First-principles data

compound	symmetry	case	functional	result	experiment
NbCoAl	P-62m	-	DFT (PBEsol)	density 7.093 g/cm³; mean distance to the nearest neighbour 2.481 Å; lattice constant a 6.634 Å; lattice constant c 3.295 Å; mean distance from the Nb site to its 13 nearest neighbours 2.825 Å	-
C8H18N2S4	C2/m	-	HSE06+D3(BJ)	calculated band gap 2.80 eV	-
IrCu6	R-3m, no. 166	-1% strain applied along the [0001] axis	PET-MAD-S 1.6 (machine-learned potential)	volume 12.0 Å³ per atom	-
Ag2CuRu2	I4/mmm, no. 139	-	DFT (PBEsol)	formation energy 0.24 eV per atom	-
Cu3AgHf2S4Se2	P1, no. 1	-	DFT (r2SCAN)	volume 21.7 Å³ per atom	-
Li3CoC4	Immm, no. 71	-	PBEsol+DMFT	largest lasting moment of a d shell in the paramagnet 0.339 μB; largest instantaneous moment of a d shell 1.362 μB; mass enhancement of the quasiparticles 1.688	-
C7H5IO2	P2_1, no. 4	-	rVV10	calculated band gap 2.13 eV	-
InHO	P-1	-	r2SCANh	calculated smallest direct gap 1.766 eV	-
Ca2LiPt4Ge3	P-4m2, no. 115	-	MACE-MPA-0 (machine-learned potential)	elastic constant C44 26.10 GPa; Poisson's ratio (Hill average) 0.401; longitudinal speed of sound in a polycrystal 3.452 km/s; transverse speed of sound in a polycrystal 1.401 km/s; elastic Debye temperature 177.8 K	-
Sc2CoAlO6	R3, no. 146	-	DFT (PBEsol)	formation energy -2.82 eV per atom	-
ScAgSn2Se4	P-1, no. 2	P2/m configuration	DFT (r2SCAN)	volume 24.5 Å³ per atom	-
WRu4Ag3	I4/mmm, no. 139	-	PET-OMat-S (machine-learned potential)	bulk modulus 187 GPa	-
antimony triiodide (SbI3)	P-31m, no. 162	keeping the RuI3 lattice	rVV10	shear modulus (Hill average) 20.45 GPa; Young's modulus (Hill average) 55.13 GPa; elastic constant C11 89.09 GPa; elastic constant C12 39.40 GPa; elastic constant C13 49.88 GPa	-
PbSb	R3m, no. 160	-	DFT (r2SCAN)	calculated band gap 0.00 eV	PbSb (phase not stated): band gap 0 eV (a metal, no gap)
Ge2SnSi3C6	P1, no. 1	-	HSEsol	calculated smallest direct gap 1.928 eV	-
Mg2ZnHgSe4	Cm, no. 8	+1% strain applied along the [100] axis	hybrid DFT (HSE06)	lattice constant a 14.11 Å; lattice constant b 4.201 Å; lattice constant c 7.229 Å; density 4.970 g/cm³; mean distance to the nearest neighbour 2.538 Å; shortest distance from Se to its first shell of neighbours 2.480 Å	-